DFT results

Ba3Ag8 intermetallic (Immm, #71); HISS; density of states within about 0.4 eV of the Fermi level 0.331 states/eV per atom
Hf4SSe6Te (P3m1, #156), neutral Hf-site vacancy (site 2 of 4), 36-atom host supercell; r²SCAN+D3(BJ); mean outward shift of the defect site's first shell of neighbours 0.465 Å; largest shift of a host atom 0.871 Å
YCuP (P-6m2), (11-20) surface, 11.7 Å film; r²SCAN; work function 3.9 eV
titanium nickel phosphide TiNiP (Pnma, #62); PBEsol; volume 12 Å³/atom
Sr3Pt4Zn4 intermetallic (I-42m, #121), neutral Pt self-interstitial, 33-atom host supercell; PBEsol; largest shift of a host atom 1.283 Å
LaAu2GaSn (P4/nmm), (100) surface, 9.1 Å film; MS1 (remark: doubtful: it includes the strain energy of another functional's geometry); surface energy 1.0 J/m2
BaSrOsRhO6 (R3, #146); HSE06 (remark: doubtful: it includes the strain energy of another functional's geometry); formation energy -1.8 eV/atom
manganese vanadium platinum carbide MnV4PtC2 (Immm, #71); r²SCAN; density 8.973 g/cm³; mean distance to the nearest neighbour 2.146 Å; lattice constant a 3.067 Å; lattice constant b 5.369 Å; lattice constant c 10.74 Å; mean distance from V to its 2 nearest neighbours 2.075 Å
cubic Y2O3 (Ia-3, #206), Nb substitutional on Y (site 1 of 2), substituted fraction x = 1/16; r²SCAN (remark: doubtful); largest spin moment on one atom 1.155 μB
titanium tantalum gallium carbide Ti3TaGa2C2 (P3m1, #156), Cl substitutional on C (next to 6 Ti), substituted fraction x = 1/8; r²SCAN (remark: doubtful); substitution energy 1.8 eV
potassium lead fluoride K4PbF6 (R-3c, #167), neutral Cu interstitial, 44-atom simulation cell, with respect to the elemental phases; MACE-MPA-0 (machine-learned potential) (remark: doubtful: the cell, or its vacuum, may be too small for this result); formation energy 1.4 eV
ZrCuAl intermetallic (P-6m2, #187), neutral Zr-site vacancy (site 2 of 2), 36-atom simulation cell, with respect to the elemental phases; r²SCAN; formation energy 3.6 eV
Cd7ZnS7Te (R3m, #160), neutral S-site vacancy (site 6 of 7), 48-atom host supercell; PBEsol; theoretical gap between filled and empty levels 0.000 eV
calcium tin oxide CaSnO3 (R-3, #148), Pt substitutional on Ca, substituted fraction x = 1/6; r²SCAN+D3(BJ) (remark: doubtful: it includes the strain energy of another functional's geometry); substitution energy 8.3 eV
NiRh3Al8 intermetallic (Pm-3m, #221); MACE-MPA-0 (machine-learned potential); transverse speed of sound in a polycrystal 2.893 km/s; elastic Debye temperature 379.7 K
PbZrO3 (R3c); HSE06 (remark: doubtful: two programs disagree under PBEsol); mean distance to the nearest neighbour 2.110 Å